Sc2FeGa4Ge2 (I4/mmm) | DFT-LDA | D(E) averaged from about 0.2 eV below to about 0.2 eV above EF 0.397 states/eV per atom
La6InGa2 intermetallic (P-62m) | GGA-PBEsol | D(E) averaged from about 0.2 eV below to about 0.2 eV above EF 0.858 states/eV per atom | Voigt–Reuss–Hill shear modulus 16.38 GPa | isotropic Young's modulus in the Voigt–Reuss–Hill (VRH) scheme 44.02 GPa | single-crystal elastic constant C11 67.87 GPa | single-crystal elastic constant C12 43.98 GPa | single-crystal elastic constant C13 34.97 GPa
TaRh2Al intermetallic (P4/mmm), -3% uniaxial strain along [110] | optB88-vdW | D(E) averaged from about 0.2 eV below to about 0.2 eV above EF 0.495 states/eV per atom | mean carrier speed at the Fermi energy 6.056 10⁵ m/s
TiPtTe4 (P2/m), at 6 GPa | rev-vdW-DF2 | D(E) averaged from about 0.2 eV below to about 0.2 eV above EF 0.640 states/eV per atom